Simulation summary

DFT-r2SCAN predicts that Br1 Ni2 Si2 Sm2 [P$\bar{4}$m2, No. 115] has a crystal density of 6.20 g/cm3, an energy above the convex hull of competing phases of 23 meV atom⁻¹ and a DOS at E$_F$ of 0.32 per eV per atom.
DFT-r2SCAN gives Rh6 Ta1 Tl5 [Cmmm, No. 65] a crystal density of 14.41 g/cm3, an energy above the convex hull of competing phases of 189 meV atom⁻¹, a cohesive energy of 4.29 eV/atom and a DOS at E$_F$ of 0.45 per eV per atom.
DFT-PBEsol gives Au11 Cu2 K3 [P2$_1$/m, No. 11] a crystal density of 12.24 g/cm3, an energy above the convex hull of competing phases of 47 meV atom⁻¹ and a DOS at E$_F$ of 0.24 per eV per atom.
DFT-r2SCAN predicts that scheelite-type SrMoO$_4$ has a crystal density of 4.69 g/cm3, an energy above the convex hull of competing phases of -256 meV atom⁻¹ and a cohesive energy of 5.90 eV/atom. In the lab, it shows a density of 4.662 g/cm³ (298 K).
r²SCAN+rVV10 predicts that Mg1 Te1 [P4/nmm, No. 129] has a crystal density of 4.01 g/cm3, an energy above the convex hull of competing phases of 96 meV atom⁻¹ and a cohesive energy of 3.09 eV/atom. Measurements on Mg1 Te1 (phase not stated) find a cohesive energy of 571 kJ/mol (heats of formation). Measurements on Mg1 Te1 (wurtzite, P63mc) find a density of 3.85 g/cm³.
DFT-r2SCAN gives La1 N3 Zn3 [P6$_3$/mmc, No. 194] a crystal density of 6.72 g/cm3, an energy above the convex hull of competing phases of 14 meV atom⁻¹ and a cohesive energy of 3.72 eV/atom.
DFT-r2SCAN predicts that SbB3O6 [Cc] has a crystal density of 2.65 g/cm3, an energy above the convex hull of competing phases of 60 meV atom⁻¹ and a cohesive energy of 6.04 eV/atom.
r²SCAN+rVV10 predicts that O2 Pd1 [Pnnm, No. 58] has a crystal density of 7.41 g/cm3, an energy above the convex hull of competing phases of -34 meV atom⁻¹ and a cohesive energy of 3.89 eV/atom. As measured, O2 Pd1 (rutile, P42/mnm) has a density of 7.44 g/cm³ (powder, pycnometric).
r²SCAN+rVV10 gives Sb1 Te5 [P2/m, No. 10] a crystal density of 6.64 g/cm3, an energy above the convex hull of competing phases of 67 meV atom⁻¹, a cohesive energy of 2.54 eV/atom and a DOS at E$_F$ of 0.46 per eV per atom.
DFT-r2SCAN gives NaTaTe2 [P63/mmc] a crystal density of 7.53 g/cm3, an energy above the convex hull of competing phases of 78 meV atom⁻¹ and a cohesive energy of 4.00 eV/atom.
DFT-r2SCAN gives ScZr11N16 [Pm] a crystal density of 6.10 g/cm3, an energy above the convex hull of competing phases of 56 meV atom⁻¹, a cohesive energy of 6.87 eV/atom and a DOS at E$_F$ of 0.21 per eV per atom.
DFT-r2SCAN gives Ge1 Pd1 [Cmcm, No. 63] a crystal density of 9.23 g/cm3, an energy above the convex hull of competing phases of 187 meV atom⁻¹, a cohesive energy of 4.22 eV/atom and a DOS at E$_F$ of 0.33 per eV per atom.